Computed values

DFT (PBEsol) predicts that CoNi3Al4Si4 (space group Cm) (superlattice, 2/2 stacking) has a density of states within about 0.4 eV of the Fermi level of 0.378 states/eV per atom.